Simulation summary

[DFT-r2SCAN] orthorhombic yttrium bismuth oxide (YBiO3) in Pnma: root-mean-square displacement of Y along one axis at 0 K = 0.036 Å, root-mean-square displacement of Bi along one axis at 0 K = 0.032 Å, root-mean-square displacement of O along one axis at 0 K = 0.061 Å
[DFT-r2SCAN] orthorhombic magnesium mercury oxide (Mg3HgO4) in Cmmm: root-mean-square displacement of Mg along one axis at 0 K = 0.052 Å, root-mean-square displacement of Hg along one axis at 0 K = 0.031 Å, root-mean-square displacement of O along one axis at 0 K = 0.058 Å
[r2SCAN+rVV10] Cd3SeS2 in Fdd2: root-mean-square displacement of Cd along one axis at 0 K = 0.047 Å, root-mean-square displacement of Se along one axis at 0 K = 0.046 Å, root-mean-square displacement of S along one axis at 0 K = 0.054 Å
[r2SCAN+rVV10] PdGeSeS2 in C2/m: root-mean-square displacement of Pd along one axis at 0 K = 0.039 Å, root-mean-square displacement of Ge along one axis at 0 K = 0.043 Å, root-mean-square displacement of Se along one axis at 0 K = 0.043 Å, root-mean-square displacement of S along one axis at 0 K = 0.054 Å
[r2SCAN+rVV10] Y4Te2SeS4 in C2/m: root-mean-square displacement of Y along one axis at 0 K = 0.040 Å, root-mean-square displacement of Te along one axis at 0 K = 0.041 Å, root-mean-square displacement of Se along one axis at 0 K = 0.052 Å, root-mean-square displacement of S along one axis at 0 K = 0.050 Å
[r2SCAN+rVV10] tetragonal In2PSb in I-42d: root-mean-square displacement of In along one axis at 0 K = 0.042 Å, root-mean-square displacement of Sb along one axis at 0 K = 0.040 Å, root-mean-square displacement of P along one axis at 0 K = 0.050 Å
[DFT-r2SCAN] trigonal silver scandium indium oxide (Ag2ScInO4) in P-3m1: root-mean-square displacement of Ag along one axis at 0 K = 0.045 Å, root-mean-square displacement of Sc along one axis at 0 K = 0.042 Å, root-mean-square displacement of In along one axis at 0 K = 0.033 Å, root-mean-square displacement of O along one axis at 0 K = 0.053 Å
[DFT-r2SCAN] ScAsO4 in Cmcm: root-mean-square displacement of Sc along one axis at 0 K = 0.043 Å, root-mean-square displacement of As along one axis at 0 K = 0.035 Å, root-mean-square displacement of O along one axis at 0 K = 0.057 Å
[DFT-r2SCAN] half-Heusler NbRuSb in F-43m: root-mean-square displacement of Nb along one axis at 0 K = 0.033 Å, root-mean-square displacement of Ru along one axis at 0 K = 0.032 Å, root-mean-square displacement of Sb along one axis at 0 K = 0.032 Å
[DFT-r2SCAN] Na4Ga3Si3O12Cl in P-43n: root-mean-square displacement of Na along one axis at 0 K = 0.068 Å, root-mean-square displacement of Ga along one axis at 0 K = 0.040 Å, root-mean-square displacement of Si along one axis at 0 K = 0.043 Å, root-mean-square displacement of O along one axis at 0 K = 0.060 Å, root-mean-square displacement of Cl along one axis at 0 K = 0.067 Å
[DFT-r2SCAN] cubic calcium tin oxide (Ca6SnO8) in Fm-3m: root-mean-square displacement of Ca along one axis at 0 K = 0.046 Å, root-mean-square displacement of Sn along one axis at 0 K = 0.030 Å, root-mean-square displacement of O along one axis at 0 K = 0.055 Å
[DFT-r2SCAN] Fe2SeS3 in Pm: root-mean-square displacement of Fe along one axis at 0 K = 0.035 Å, root-mean-square displacement of Se along one axis at 0 K = 0.033 Å, root-mean-square displacement of S along one axis at 0 K = 0.042 Å
[DFT-r2SCAN] MgRh2SnO6 in R3: root-mean-square displacement of Mg along one axis at 0 K = 0.049 Å, root-mean-square displacement of Rh along one axis at 0 K = 0.029 Å, root-mean-square displacement of Sn along one axis at 0 K = 0.030 Å, root-mean-square displacement of O along one axis at 0 K = 0.050 Å
[DFT-r2SCAN] orthorhombic europium gallium oxide (Eu3GaO6) in Cmc21: root-mean-square displacement of Eu along one axis at 0 K = 0.031 Å, root-mean-square displacement of Ga along one axis at 0 K = 0.037 Å, root-mean-square displacement of O along one axis at 0 K = 0.057 Å
[DFT-r2SCAN] fcc platinum: root-mean-square displacement of Pt along one axis at 0 K = 0.030 Å
[DFT-r2SCAN] rhombohedral C2InKO6 in R-3: root-mean-square displacement of K along one axis at 0 K = 0.060 Å, root-mean-square displacement of In along one axis at 0 K = 0.037 Å, root-mean-square displacement of C along one axis at 0 K = 0.053 Å, root-mean-square displacement of O along one axis at 0 K = 0.064 Å